{"compound": "AgPO3", "space_group": "C2/m", "method": "DFT-PBEsol", "CBM effective mass [m0]": 0.41}
{"compound": "PbSnSSe", "space_group": "Cm", "method": "DFT-r2SCAN", "CBM effective mass [m0]": 0.26}
{"compound": "Zn2MgSeTe2", "space_group": "P3m1", "method": "DFT-PBEsol", "CBM effective mass [m0]": 0.10}
{"compound": "Sn2Ba4SeS7", "space_group": "P1", "method": "GAM", "CBM effective mass [m0]": 0.49}
{"compound": "PbSb2O6", "space_group": "C2/m", "method": "HSEsol", "CBM effective mass [m0]": 0.47}
{"compound": "BeAl2TeSe3", "space_group": "P1", "method": "DFT-r2SCAN", "CBM effective mass [m0]": 0.35}
{"compound": "Be2Zn3Se3TeS", "space_group": "Cm", "method": "DFT-r2SCAN", "CBM effective mass [m0]": 0.19}
{"compound": "CdTiSO6", "space_group": "P312", "method": "DFT-PBEsol", "CBM effective mass [m0]": 0.55}
{"compound": "Ga7P4Sb3", "space_group": "R3m", "method": "DFT-HSE06", "remark": "doubtful: the gap is so narrow that the bands may be inverted", "CBM effective mass [m0]": 0.09}
{"compound": "CdCa2I6", "space_group": "P-31m", "method": "mBEEF", "remark": "doubtful", "CBM effective mass [m0]": 0.72}
{"compound": "Ag3SiF7", "space_group": "Cm", "method": "DFT-PBEsol", "CBM effective mass [m0]": 0.68}
{"compound": "Zn5MgS4Te2", "space_group": "Cm", "method": "DFT-PBEsol", "CBM effective mass [m0]": 0.15}
{"compound": "Ba4N2FCl", "space_group": "R-3m", "method": "DFT-r2SCAN", "CBM effective mass [m0]": 0.60}
{"compound": "PbCs2ClBr5", "space_group": "I4mm", "method": "TASK", "CBM effective mass [m0]": 0.58}
{"compound": "BiSr4Te2Br", "space_group": "I4/mmm", "method": "DFT-r2SCAN", "remark": "doubtful", "CBM effective mass [m0]": 0.37}
{"compound": "Cu2TlCsBr3Cl", "space_group": "P1", "method": "DFT-PBEsol", "CBM effective mass [m0]": 0.66}
{"compound": "Ba2AuP", "space_group": "R-3m", "method": "TASK", "CBM effective mass [m0]": 0.41}
{"compound": "CdLiKO2", "space_group": "P3m1", "method": "vdW-DF-cx", "CBM effective mass [m0]": 0.29}
{"compound": "ordered Ba0.5Ca0.5N6", "space_group": "Pm", "method": "DFT-r2SCAN", "CBM effective mass [m0]": 1.93}
{"compound": "Al3PBi2", "space_group": "P3m1", "method": "TASK", "CBM effective mass [m0]": 0.25}
{"compound": "MgPbP2", "space_group": "I-42d", "method": "DFT-PBEsol", "CBM effective mass [m0]": 0.06}
{"compound": "Lu2Si2O7", "space_group": "P21/c", "method": "DFT-PBEsol", "CBM effective mass [m0]": 0.44}
{"compound": "Cu2ScYO2Te2", "space_group": "P4mm", "method": "DFT-r2SCAN", "CBM effective mass [m0]": 1.11}
{"compound": "ScBiSeTe2", "space_group": "R-3m", "method": "r2SCAN+rVV10", "CBM effective mass [m0]": 0.20}
{"compound": "Cs3ReO4", "space_group": "I-42m", "method": "r2SCAN+D3(BJ)", "remark": "doubtful", "CBM effective mass [m0]": 1.85}
{"compound": "SrBaSbCl", "space_group": "R3m", "method": "TASK", "CBM effective mass [m0]": 0.46}
{"compound": "Au2KCs3As2", "space_group": "Pm", "method": "optB88-vdW", "remark": "doubtful", "CBM effective mass [m0]": 0.35}
{"compound": "ordered Mg0.8Zn0.2Se", "space_group": "I4/m", "method": "DFT-HSE06", "CBM effective mass [m0]": 0.30}
{"compound": "Pb2CdS2Se", "space_group": "Cm", "method": "DFT-PBEsol", "CBM effective mass [m0]": 0.23}
{"compound": "C2BiO3", "space_group": "C2/m", "method": "r2SCAN+D4", "remark": "doubtful", "CBM effective mass [m0]": 1.49}
{"compound": "KNaS", "space_group": "F-43m", "method": "DFT-PBEsol", "CBM effective mass [m0]": 0.32}
{"compound": "Ba3OS2", "space_group": "P-3m1", "method": "DFT-PBEsol", "CBM effective mass [m0]": 0.45}